Computed values

r2SCAN meta-GGA predicts that KTcCl6 (potassium technetium chloride) in R-3m (under +1.12% shear between [1-100] and [11-20]) has a calculated band gap of 0.00 eV. AM05 gives Ba2BiCdP in Cmc21 (remark: doubtful: it includes the strain energy of another functional's geometry) a formation energy of -0.78 eV/atom. DFT (PBEsol) gives TiMnFePt intermetallic in Pmmm (uniaxial strain ∥ [001]: +1.2%) a lattice constant a of 3.381 Å, a lattice constant b of 3.915 Å, a lattice constant c of 4.022 Å, a density of 11.03 g/cm³, a mean distance to the nearest neighbour of 2.587 Å and a shortest distance from Fe to its first shell of neighbours of 2.587 Å. r2SCAN meta-GGA predicts that RhIn3 intermetallic in Cmcm has a density of states within about 0.2 eV of the Fermi level of 0.327 states/eV per atom and an energy relative to the P42/mnm structure of 39.21 meV/atom. HLE16 predicts that ordered Mg0.5Zn0.5SnO2 in Pmm2 has a hole mass (harmonic mean over directions) of 0.964 m_e. rev-vdW-DF2 predicts that CoNiCl6 (cobalt nickel chloride) in R-3m has a net magnetic moment of 0.12 μB/atom. DFT (PBEsol) gives ordered Cd0.75Zn0.25S0.5Te0.5 in P3m1 (remark: without LO-TO splitting) a highest zone-center phonon frequency of 305 cm-1. HSE06+D3(BJ) gives C4HN5 in P21/c (at 6 gigapascals) a calculated smallest direct gap of 4.805 eV. SevenNet-0 (machine-learned potential) gives AlBN4Y2 in P-6m2 (remark: without LO-TO splitting) a highest zone-center phonon frequency of 1212 cm-1. PBEsol+DMFT gives TiVMo2O6 (titanium vanadium molybdenum oxide) in R3 (uniaxial strain ∥ [0001]: +1%) a largest lasting moment of a d shell in the paramagnet of 1.524 μB and a largest instantaneous moment of a d shell of 2.124 μB. HSE06 hybrid DFT predicts that Ag5NiSn2 in R3m has a formation energy of 0.02 eV/atom. MACE-MPA-0 (machine-learned potential) gives AsS3Sb3Te3 in Pm (remark: doubtful: it includes the strain energy of another functional's geometry) a formation energy of -0.11 eV/atom.